We ran LDA on tetragonal YHfZn$_2$ (P4/mmm, tetragonal) and found that its DOS near E$_F$ (about ±0.2 eV) is 0.776 states/eV per atom and its mean Fermi speed is 2.372 10⁵ m/s.
We ran PBEsol on tetragonal TiZnIn$_2$ (P4/mmm, tetragonal) and found that its DOS near E$_F$ (about ±0.2 eV) is 0.341 states/eV per atom, its Hill-averaged Poisson ratio is 0.260, its isotropic aggregate V$_P$ is 4.645 km s⁻¹, its transverse sound velocity v$_t$ of the polycrystalline aggregate is 2.645 km s⁻¹ and its Debye temperature from elastic wave velocities is 333.2 K.
When rhombohedral Ba$_2$Cd$_3$Ag (R-3m, rhombohedral) is calculated with rev-vdW-DF2, the DOS near E$_F$ (about ±0.2 eV) is 0.870 states/eV per atom.
When orthorhombic Ga$_2$AlN$_2$As (Imm2, orthorhombic) is calculated with r2SCAN, the DOS near E$_F$ (about ±0.2 eV) is 0.029 states/eV per atom.
When NiAs-type SnCu is calculated with LAK, the DOS near E$_F$ (about ±0.2 eV) is 0.311 states/eV per atom and the mean Fermi speed is 11.80 10⁵ m/s.
We ran LDA on tetragonal LaIr$_2$B$_2$N (I4/mmm, tetragonal) (uniaxially strained by -0.8% along [001]) and found that its DOS near E$_F$ (about ±0.2 eV) is 0.177 states/eV per atom, its strain energy is 0.642 meV per atom and its tension-positive uniaxial stress is -1.969 GPa.
When tetragonal Ti$_2$NbZn (I4/mmm, tetragonal) is calculated with HSE06, the DOS near E$_F$ (about ±0.2 eV) is 0.777 states/eV per atom and the mean Fermi speed is 3.666 10⁵ m/s.
We ran SOGGA on orthorhombic ordered VW$_{0.5}$Mo$_{0.5}$Si$_2$ (Pmm2, orthorhombic) and found that its DOS near E$_F$ (about ±0.2 eV) is 0.694 states/eV per atom.
We ran HSE12s+SOC on orthorhombic LaPd$_4$Cu (Cmmm, orthorhombic) and found that its DOS near E$_F$ (about ±0.2 eV) is 0.185 states/eV per atom.
We ran LDA on hexagonal Hf$_2$S (dihafnium sulfide) (P6$_3$/mmc, hexagonal) (biaxially strained by +2.4% in the (10-10) plane) (remark: doubtful) and found that its DOS near E$_F$ (about ±0.2 eV) is 0.529 states/eV per atom.
We ran AM05 on orthorhombic CaNiAu (Imma, orthorhombic) and found that its DOS near E$_F$ (about ±0.2 eV) is 0.476 states/eV per atom.
We ran PBEsol on hexagonal close-packed zinc (relaxed from Cmcm) and found that its DOS near E$_F$ (about ±0.2 eV) is 0.180 states/eV per atom, its mean Fermi speed is 14.67 10⁵ m/s, its directionally averaged bare plasma frequency is 9.251 eV, its Drude plasma frequency for light polarized in the basal plane is 8.541 eV, its Drude plasma frequency for light polarized along c is 10.53 eV and its product of resistivity and electron mean free path, averaged over directions is 9.084 10⁻¹⁶ Ω m². Experimentally, Zn (P63/mmc) has a plasma energy of 10 eV and a plasma energy of 10.01 eV.
We ran r²SCAN-L on rhombohedral Mg$_2$Cu$_3$Sb (R-3m, rhombohedral) and found that its DOS near E$_F$ (about ±0.2 eV) is 0.269 states/eV per atom.
When orthorhombic ordered Ba$_{0.5}$Ca$_{0.5}$Ag$_2$Si$_2$ (Cmmm, orthorhombic) is calculated with LDA, the DOS near E$_F$ (about ±0.2 eV) is 0.312 states/eV per atom.
When B2 TiCu (Pm-3m) (on the lattice of TiRu) is calculated with HSE06, the DOS near E$_F$ (about ±0.2 eV) is 0.452 states/eV per atom, the near-E$_F$ spin polarization is -9.63 % and the maximum local spin moment is 0.881 Bohr magnetons.
We ran SCAN on tetragonal VRu$_2$Zn (P4/mmm, tetragonal) and found that its DOS near E$_F$ (about ±0.2 eV) is 0.639 states/eV per atom and its mean Fermi speed is 3.682 10⁵ m/s.
When tetragonal RuPtNi$_2$Ge$_2$ (P4mm, tetragonal) is calculated with HSE12s, the DOS near E$_F$ (about ±0.2 eV) is 0.218 states/eV per atom, the near-E$_F$ spin polarization is -55.55 % and the maximum local spin moment is 1.214 Bohr magnetons.
We ran LDA on tetragonal LaCoP (I4$_1$md, tetragonal) and found that its DOS near E$_F$ (about ±0.2 eV) is 0.969 states/eV per atom.
When WN (Pm-3m) (+1% biaxial strain in the (001) plane) is calculated with HSE06, the DOS near E$_F$ (about ±0.2 eV) is 0.206 states/eV per atom, the strain energy is 6.726 meV per atom and the half-trace of the in-plane stress tensor (compression negative) is 9.333 GPa.
When VFe (Pm-3m) is calculated with LDA, the DOS near E$_F$ (about ±0.2 eV) is 1.474 states/eV per atom, the mean Fermi speed is 2.638 10⁵ m/s, the near-E$_F$ spin polarization is 56.20 % and the maximum local spin moment is 0.710 Bohr magnetons. In the lab, VFe (Pm-3m) shows an ordered moment of 0.9 μB (for Fe, ordered alloy, sublattice average, slight atomic disorder, neutron diffraction).
When MoTiSi3C5 (P3m1) is calculated with LDA, the DOS near E$_F$ (about ±0.2 eV) is 0.322 states/eV per atom.
When trigonal ordered MnHgSe$_{0.5}$Te$_{1.5}$ (P3m1, trigonal) is calculated with rSCAN (remark: not the ground state), the DOS near E$_F$ (about ±0.2 eV) is 0.040 states/eV per atom, the near-E$_F$ spin polarization is 59.50 % and the maximum local spin moment is 4.441 Bohr magnetons.
When hexagonal ScTe (scandium monotelluride) (P6$_3$/mmc, hexagonal) (at 4.5 GPa) is calculated with r2SCAN, the DOS near E$_F$ (about ±0.2 eV) is 0.535 states/eV per atom.
We ran rSCAN on β-Cr2N (P-31m) and found that its DOS near E$_F$ (about ±0.2 eV) is 0.999 states/eV per atom.